r²SCAN + transition-state theory with a kT/h prefactor gives an O vacancy near the interface between amorphous Al2O3 and bixbyite In2O3(001), Al2O3 on top (1.1 Å into the amorphous Al2O3 from interface 2, total charge +1, reaction: H in the O vacancy → the vacancy + H on a nearby anion) (remark: one path at one site in one model; an end point may not be fully relaxed; more than one step, with one saddle converged; the products have a lower arrangement; not checked against measurements) a log10 of the zero-point-corrected reverse rate per second (at 125 °C) of 1.7 and a log10 of the zero-point-corrected reverse rate per second (at 400 °C) of 6.5.
r²SCAN+rVV10 + transition-state theory with a kT/h prefactor gives an O vacancy near the interface of SiO2 on a Si0.75Ge0.25(001) layer strained to the Si lattice (2.0 Å into the amorphous SiO2 from interface 1, total charge 0, reaction: Si-Si + H2 → Si-H + H-Si) (remark: one path at one site in one model; may include a change elsewhere in the stack; not checked against measurements) a log10 of the zero-point-corrected reverse rate per second (at 125 °C) of -15.1 and a log10 of the zero-point-corrected reverse rate per second (at 400 °C) of -3.4.
HISS + transition-state theory with a kT/h prefactor gives a Si dangling bond (backed by three Si) near the interface of Al2O3 on Si(001) (0.9 Å into the Si from interface 1, the upper (001) face of Si against Al2O3, total charge 0, reaction: Si-H → bare Si + H in a nearby bond) (remark: one path at one site in one model; the atom ends bonded to another, not bare; the products have a lower arrangement; the same calculation in HSE06 missed its lab check) a log10 of the zero-point-corrected reverse rate per second (at 125 °C) of 5.7 and a log10 of the zero-point-corrected reverse rate per second (at 400 °C) of 8.9.
HSE06 + transition-state theory with a kT/h prefactor predicts that a Si dangling bond (backed by three Si, a model of the Pb1 centre) near the interface of Si4O5N2 on Si(001) (1.0 Å into the Si from interface 2, total charge 0, reaction: Si• + H2O → Si-OH + H) (remark: one path at one site in one model; the bonds that change differ from those named; the released atom ends up bonded, not free; not checked against measurements) has a log10 of the zero-point-corrected reverse rate per second (at 125 °C) of 8.1 and a log10 of the zero-point-corrected reverse rate per second (at 400 °C) of 10.3.
r²SCAN + transition-state theory with a kT/h prefactor predicts that a threefold-coordinated As with a dangling bond, bonded to one As, one Ga and one In, near the interface of Al2O3 on the As-terminated In0.5Ga0.5As(001) surface (1.4 Å into the In0.5Ga0.5As from interface 2, the lower As-terminated (001) face of In0.5Ga0.5As against Al2O3, total charge 0, reaction: As-H → bare As + H in a nearby bond) (remark: one path at one site in one model; the bonds that change differ from those named; not checked against measurements) has a log10 of the zero-point-corrected reverse rate per second (at 125 °C) of -3.2 and a log10 of the zero-point-corrected reverse rate per second (at 400 °C) of 3.6.
LC-ωPBE + transition-state theory with a kT/h prefactor gives a near-interface Si dangling bond with three N back-bonds at Si3N4 on both polar faces of GaN (1.0 Å into the amorphous Si3N4 from interface 2, the N face, (000-1), of GaN against Si3N4, total charge 0, reaction: Si• + H2 → Si-H + H) (remark: one path at one site in one model; the products have a lower arrangement; not checked against measurements) a log10 of the zero-point-corrected reverse rate per second (at 125 °C) of 10.9 and a log10 of the zero-point-corrected reverse rate per second (at 400 °C) of 11.9.
HSE06 + transition-state theory with a kT/h prefactor predicts that a regular Si-Si bond near the interface of SiO2 on relaxed Si0.25Ge0.75(001) (0.7 Å into the Si0.25Ge0.75 from interface 2, total charge +1, reaction: Si-H-Si → Si-Si + H on a nearby anion) (remark: one path at one site in one model; the products have a lower arrangement; not checked against measurements) has a log10 of the zero-point-corrected reverse rate per second (at 125 °C) of -2.5 and a log10 of the zero-point-corrected reverse rate per second (at 400 °C) of 4.0.
RPBE + transition-state theory with a kT/h prefactor gives a Si dangling bond (backed by two Si and one O) near the interface of SiO2 on Si(001) (1.2 Å into the Si from interface 1, total charge 0, reaction: Si-H + HF → Si-F + H2) (remark: one path at one site in one model; not checked against measurements) a log10 of the zero-point-corrected reverse rate per second (at 125 °C) of -19.2 and a log10 of the zero-point-corrected reverse rate per second (at 400 °C) of -5.9.
r²SCAN + transition-state theory with a kT/h prefactor predicts that an O vacancy near the interface of amorphous Al2O3 on β-Ga2O3(-201) (1.4 Å into the amorphous Al2O3 from interface 1, total charge +1, reaction: H in the O vacancy → the vacancy + H on a nearby anion) (remark: one path at one site in one model; the products have a lower arrangement; not checked against measurements) has a log10 of the zero-point-corrected reverse rate per second (at 125 °C) of 4.9 and a log10 of the zero-point-corrected reverse rate per second (at 400 °C) of 8.4.
HSE06 + transition-state theory with a kT/h prefactor gives an N dangling bond (backed by two Si) near the interface of Si3N4 on the polar faces of Al0.25Ga0.75N (4.8 Å into the amorphous Si3N4 from interface 2, the N face, (000-1), of Al0.25Ga0.75N against Si3N4, total charge 0, reaction: N• + H2 → N-H + H) (remark: one path at one site in one model; not checked against measurements) a log10 of the zero-point-corrected reverse rate per second (at 125 °C) of 7.0 and a log10 of the zero-point-corrected reverse rate per second (at 400 °C) of 9.6.
HISS + transition-state theory with a kT/h prefactor predicts that an O vacancy near the interface of amorphous Al2O3 on amorphous InGa3Zn2O8 (1.7 Å into the amorphous InGa3Zn2O8 from interface 2, total charge +2, reaction: H in the O vacancy + H on a nearby anion → the vacancy + H2) (remark: one path at one site in one model; an end point may not be fully relaxed; may include a change elsewhere in the stack; not checked against measurements) has a log10 of the zero-point-corrected reverse rate per second (at 125 °C) of -0.8 and a log10 of the zero-point-corrected reverse rate per second (at 400 °C) of 5.0.
RPBE + transition-state theory with a kT/h prefactor predicts that a regular Ga-O bond near the interface of amorphous Al2O3 on amorphous InGaZn4O7 (0.3 Å into the amorphous InGaZn4O7 from interface 1, total charge 0, reaction: Ga-O + H2 → Ga-H + H-O) (remark: one path at one site in one model; an end point may not be fully relaxed; the products have a lower arrangement; not checked against measurements) has a log10 of the zero-point-corrected reverse rate per second (at 125 °C) of 10.3 and a log10 of the zero-point-corrected reverse rate per second (at 400 °C) of 11.6.
RPBE + transition-state theory with a kT/h prefactor predicts that an N dangling bond (backed by two Si) near the interface of Si3N4 on Si(001) (4.4 Å into the amorphous Si3N4 from interface 1, total charge 0, reaction: N• + H2 → N-H + H) (remark: one path at one site in one model; the products have a lower arrangement; not checked against measurements) has a log10 of the zero-point-corrected reverse rate per second (at 125 °C) of 10.5 and a log10 of the zero-point-corrected reverse rate per second (at 400 °C) of 11.7.
r²SCAN+rVV10 + transition-state theory with a kT/h prefactor predicts that a regular Si-O bond near the interface of amorphous SiO2 on amorphous InGaZnO4 (0.1 Å into the amorphous InGaZnO4 from interface 2, total charge 0, reaction: Si-O + H2O → Si-OH + H-O) (remark: one path at one site in one model; the products have a lower arrangement; not checked against measurements) has a log10 of the zero-point-corrected reverse rate per second (at 125 °C) of 1.1 and a log10 of the zero-point-corrected reverse rate per second (at 400 °C) of 6.2.
RPBE + transition-state theory with a kT/h prefactor gives near-interface trivalent silicon (two Si back bonds, one O back bond), HfO2/SiO2 bilayer on Si(001) (0.6 Å into the Si from interface 1, the upper (001) face of Si against SiO2, total charge 0, reaction: Si-H → bare Si + H in a nearby bond) (remark: one path at one site in one model; the products have a lower arrangement; the same calculation in HSE06 missed its lab check) a log10 of the zero-point-corrected reverse rate per second (at 125 °C) of 5.8 and a log10 of the zero-point-corrected reverse rate per second (at 400 °C) of 9.0.
HISS + transition-state theory with a kT/h prefactor predicts that a near-interface Si dangling bond with three Si back-bonds at Si2N2O/Si(001) (1.0 Å into the Si from interface 2, total charge +1, reaction: Si-H + H in a bond of the channel → bare Si + H2) (remark: one path at one site in one model; the H2 is bound to the site; the same calculation in HSE06 missed its lab check) has a log10 of the zero-point-corrected reverse rate per second (at 125 °C) of 9.1 and a log10 of the zero-point-corrected reverse rate per second (at 400 °C) of 10.9.
r²SCAN + transition-state theory with a kT/h prefactor predicts that a regular Si-O bond near the interface of HfO2/SiO2 on Si0.75Ge0.25(001) strained to Si (0.5 Å into the amorphous SiO2 from interface 1, the upper (001) face of Si0.75Ge0.25 against SiO2, total charge 0, reaction: Si-O + H2 → Si-H + H-O) (remark: one path at one site in one model; may include a change elsewhere in the stack; not checked against measurements) has a log10 of the zero-point-corrected reverse rate per second (at 125 °C) of 3.3 and a log10 of the zero-point-corrected reverse rate per second (at 400 °C) of 7.5.
HISS + transition-state theory with a kT/h prefactor gives a Ge dangling bond (backed by two Ge and one O) near the interface of Al2O3 on Ge(001) (0.3 Å into the Ge from interface 2, the lower (001) face of Ge against Al2O3, total charge +1, reaction: Ge-H + H on an anion → bare Ge + H2) (remark: one path at one site in one model; the atom ends bonded to another, not bare; not checked against measurements) a log10 of the zero-point-corrected reverse rate per second (at 125 °C) of 10.9 and a log10 of the zero-point-corrected reverse rate per second (at 400 °C) of 12.0.
HISS + transition-state theory with a kT/h prefactor predicts that regular Si-O bond near the a-HfO2/a-SiO2 interface (1.3 Å into the amorphous SiO2 from interface 1, total charge 0, reaction: Si-O + H2 → Si-H + H-O) (remark: one path at one site in one model; the products have a lower arrangement; not checked against measurements) has a log10 of the zero-point-corrected reverse rate per second (at 125 °C) of 1.0 and a log10 of the zero-point-corrected reverse rate per second (at 400 °C) of 6.1.
RPBE + transition-state theory with a kT/h prefactor predicts that an O vacancy near the interface of amorphous HfO2 on amorphous InGaZn4O7 (1.8 Å into the amorphous InGaZn4O7 from interface 1, total charge 0, reaction: the O vacancy + H2 → 2 H on its cations) (remark: one path at one site in one model; more than one step, with one saddle converged; not checked against measurements) has a log10 of the zero-point-corrected reverse rate per second (at 125 °C) of 3.8 and a log10 of the zero-point-corrected reverse rate per second (at 400 °C) of 7.7.
HISS + transition-state theory with a kT/h prefactor gives a regular Al-Sn bond near the interface of amorphous Al2O3 on SnO(001) (0.7 Å into the SnO from interface 1, total charge 0, reaction: Al-Sn + H2 → Al-H + H-Sn) (remark: one path at one site in one model; not checked against measurements) a log10 of the zero-point-corrected reverse rate per second (at 125 °C) of 8.5 and a log10 of the zero-point-corrected reverse rate per second (at 400 °C) of 10.6.
HISS + transition-state theory with a kT/h prefactor gives O vacancy near the amorphous HfO2/amorphous Al2O3 interface (0.9 Å into the amorphous Al2O3 from interface 1, total charge +2, reaction: H in the O vacancy + H on a nearby anion → the vacancy + H2) (remark: one path at one site in one model; not checked against measurements) a log10 of the zero-point-corrected reverse rate per second (at 125 °C) of -16.2 and a log10 of the zero-point-corrected reverse rate per second (at 400 °C) of -4.1.
HSE06 + transition-state theory with a kT/h prefactor predicts that defect-free O site near the all-amorphous interface of HfO2 on InGaZnO4 (4.0 Å into the amorphous InGaZnO4 from interface 1, total charge +1, reaction: O-H → H on another O, sought towards the channel's middle) (remark: one path at one site in one model; an end point may not be fully relaxed; may include a change elsewhere in the stack; not checked against measurements) has a log10 of the zero-point-corrected reverse rate per second (at 125 °C) of 8.6 and a log10 of the zero-point-corrected reverse rate per second (at 400 °C) of 10.6.
RPBE + transition-state theory with a kT/h prefactor predicts that a Si dangling bond backed by two Si and one Ge near the interface of the HfO2/SiO2 stack on Si0.5Ge0.5(001) strained to Si (0.6 Å into the Si0.5Ge0.5 from interface 4, the lower (001) face of Si0.5Ge0.5 against SiO2, total charge 0, reaction: Si• + H2 → Si-H + H) (remark: one path at one site in one model; the released atom ends up bonded, not free; the products have a lower arrangement; the same calculation in HSE06 missed its lab check) has a log10 of the zero-point-corrected reverse rate per second (at 125 °C) of 3.7 and a log10 of the zero-point-corrected reverse rate per second (at 400 °C) of 7.7.